Simulation summary

| crystal | case | method | remark | log10(equilibrium coverage) of the molecularly adsorbed species at 250 °C, as a fraction of sites and with reactions neglected |
|---|---|---|---|---|
| amorphous HfO2 surface bearing 6.7 OH groups per nm² | tetrakis(dimethylamido)hafnium adsorbed on a full inhibitor layer of pinacolborane (bound by HBpin + H* → BC6H12O2* + H2; 3.3 per nm²), 10 Pa gas pressure, 1.19 nm² cell | transition-state theory on optB88-vdW//r²SCAN+rVV10 | not checked against measurements; one patch of a glass that a learned potential made; with estimated vibrations | -7.1 |